Calculated properties

Crystal & Symmetry & Functional & Result & lab value \\
\hline
La3Ni4Ga4 & I-43m & r2SCAN & volume-normalized absorption cross section of a small nanosphere in water (400–700 nm) 16 μm²/μm³; volume-normalized absorption cross section of a small nanosphere in water (700–1350 nm) 4.2 μm²/μm³ & - \\
La$_8$MgAl$_2$ & Immm & r2SCAN & Mg-site V$_{zz}$ 0.48 ×10²¹ V/m²; electric field gradient asymmetry η at the magnesium nucleus 0.25; Mg quadrupolar coupling magnitude 2.33 MHz; Mg NQR frequency ν$_{NQR}$ (highest line) 0.689 MHz; Al-site V$_{zz}$ 1.09 ×10²¹ V/m²; electric field gradient asymmetry η at the aluminum nucleus 0.50 & - \\
Tl2WCl6 & I4/mmm & HSE06 & theoretical E$_{gap}$ 1.1 eV & - \\
Ru$_2$PdGa$_3$ & Cmmm & r2SCAN & interband ε$_2$ at 0.5 eV 13; interband ε$_2$ at 0.75 eV 17; interband ε$_2$ at 1 eV 17; interband ε$_2$ at 1.25 eV 18; interband ε$_2$ at 1.5 eV 20; interband ε$_2$ at 2 eV 20 & - \\
Rb$_3$USb$_3$Se$_8$ & R$\bar{3}$m & r2SCAN+rVV10 shifted to the HSE06 gap & theoretical absorption onset relative to the band gap 0.77 eV; lowest photon energy with direct absorption coefficient α$_{dir}$ ≥ 10 μm⁻¹ 2.90 eV; linear absorption coefficient (direct transitions, 589 nm) 0.33 per μm; η$_{max}$ of an ideal 0.5 μm thick solar cell (direct transitions only) 12.7 % & - \\
CaRh$_6$SiP$_3$ & P$\bar{6}$m2 & r2SCAN & plasma frequency 3.00 eV; root mean square (RMS) electron velocity on the Fermi surface 3.32 ×10⁵ m/s; λ × ρ$_0$ 19.7 ×10⁻¹⁶ Ω m²; ω$_p$,min 2.70 eV; highest plasma frequency ω$_p$ in any direction 3.14 eV; electrical resistivity times electron mean free path (ρ·λ) for transport along the best axis 18.5 ×10⁻¹⁶ Ω m² & - \\
tin monosulfide (SnS) & P2$_1$2$_1$2$_1$ & r2SCAN+rVV10 & density-of-states mass of conduction electrons 1.1 m_e; electron effective density of states (Nc) at 300 K 3e+19 cm⁻³; energy separation between the two lowest conduction bands 0.00 eV; hole effective mass m$_p$* 0.75 m_e; m*$_{DOS}$,h 1.6 m_e; VB effective density of states at 300 K 5e+19 cm⁻³ & SnS (orthorhombic, Pnma): hole mass = 0.95 m_e (density-of-states) \\
NaCaMn$_2$(HPO$_4$)$_2$(PO$_4$) & C2/c & r2SCAN+U & mean Bader atomic volume of sodium 8.8 Å³; mean Bader atomic volume of calcium 12.2 Å³; mean Bader atomic volume of manganese 10.0 Å³; mean Bader atomic volume of hydrogen 1.3 Å³; mean Bader atomic volume of phosphorus 2.8 Å³; mean Bader atomic volume of oxygen 15.4 Å³ & - \\